First-principles data

Si0.5Ge0.5(001)-2×1 (clean), band of the Si-Si stretch of SiH2 bonded to C and Si (mixed with the motion of the slab's own bonds; one mode per cell) at the reacting site after the step SiH3CH3(g) → SiH2CH3* + H* (at the two atoms of one dimer (bare Si and bare Si)), 2.5 nm² supercell; PBEsol (remark: not checked against measurements; the product may have lower forms; rough, from few k-points); infrared intensity (per cell, summed over both in-plane directions) 0.3 km/mol
AlN(10-10) surface with each top-layer Al capped by one OH and each top-layer N by one H, band of the O-H stretch of weakly hydrogen-bonded OH bonded to Al (4 modes per cell) at the reacting site before the step O-H* + MoO2Cl2 → O-MoO2Cl* + HCl, 0.9 nm² supercell; PBEsol (remark: not checked against measurements; rough, from few k-points); infrared intensity (per cell, summed over both in-plane directions) 690 km/mol
amorphous InGaZnO4 with a surface OH density of 6.9 nm⁻², band of the symmetric C-H stretch of CH3 bonded to C (3 modes per cell) at the reacting site before the step O-SiH2(NHtBu)* + H2O → O-SiH2(OH)* + tBuNH2 (earlier: SiH2(NHtBu)2 binds at O-H and loses NHtBu as tBuNH2), 1.2 nm² supercell; PBEsol (remark: not checked against measurements; one small patch, and a learned potential made the glass; rough, from few k-points); infrared intensity (per cell, summed over both in-plane directions) 53 km/mol
α-cristobalite SiO2(101) with 4.9 single silanols per nm², band of the rock of CH3 bonded to N (mixed with the N-C stretch of CH3 bonded to N; antisymmetric deformation of CH3 bonded to N; the highest in wavenumber of 3 such; one mode per cell) at the reacting site after the step O-Hf(C5H5)(NMe2)2* → O-HfH(C5H5)(NMe2)* + MeN=CH2 (earlier: HfCp(NMe2)3 binds at O-H and loses NMe2 as HNMe2), 1.6 nm² cell; r²SCAN+rVV10 (remark: not checked against measurements; the product may have lower forms); infrared intensity (per cell, field normal to the surface) 7.1 km/mol
hydroxylated m-HfO2(-111) surface (OH coverage: 2.3 nm⁻² terminal, 2.3 nm⁻² bridging), band of the Hf-F stretch of F bonded to Hf and Mo (the higher in wavenumber of 2 such; 2 modes per cell) at the reacting site before the step O-MoF5* + H2O → O-MoF4(OH)* + HF (earlier: MoF6 binds at O-H and loses F as HF), 1.3 nm² supercell; r²SCAN+rVV10 (remark: not checked against measurements; other bonds also changed, which the equation doesn't show; less sure, as it couples to atoms that were held); infrared intensity (per cell, field normal to the surface) 51 km/mol
otherwise Cl-passivated Si(001)-(2×1) surface, band of the Si-H stretch of SiH bonded to two Cl and Si (one mode per cell) at the reacting site after the step SiHCl3(g) → SiHCl2* + Cl* (at the two atoms of one dimer (bare Si and bare Si)), 2.4 nm² supercell; PBEsol (remark: not checked against measurements; the product may have lower forms; rough, from few k-points); infrared intensity (per cell, summed over both in-plane directions) 29 km/mol
β-Si3N4(0001) with 6.0 OH and 6.0 NH per nm², band of the bend of OH bonded to Si (2 modes per cell) at the reacting site before the step O-H* + SiMe3(NMe2) → O-SiMe3* + HNMe2, 1.5 nm² cell; PBEsol (remark: not checked against measurements; rough, from few k-points); infrared intensity (per cell, summed over both in-plane directions) 160 km/mol
clean Ru(0001) surface, band of the skeletal bend at N bonded to two C and two Ru (mixed with the skeletal bend at Ru bonded to N and 9 Ru; the 3rd highest in wavenumber of 3 such; one mode per cell) at the reacting site before the step NMe2* → NMe* + CH3* (earlier: NMe2 is adsorbed alone), 1.0 nm² supercell; rev-vdW-DF2 (remark: not checked against measurements); infrared intensity (per cell, field normal to the surface) 0.1 km/mol